Task: estimate the MACE-MPA-0 (machine-learned potential) result for Ti3V2Mn3 in Immm.
Answer: lowest optical phonon frequency at Γ (imaginary shown as negative) 107.9 cm^-1

Task: estimate the DFT (PBEsol) result for TiWO5 in C2/c.
Answer: lowest optical phonon frequency at Γ (imaginary shown as negative) -168.9 cm^-1

Task: estimate the PET-OMat-S (machine-learned potential) result for Y2VCo2 in Immm.
Answer: lowest optical phonon frequency at Γ (imaginary shown as negative) 130.9 cm^-1

Q: What does PET-OMAD-S (machine-learned potential) give for In8Ge3 in C2/m (remark: doubtful: it relaxed to a cell whose proportions differ from the given one's by over 8%)?
A: The lowest optical phonon frequency at Γ (imaginary shown as negative) is 23.71 cm^-1.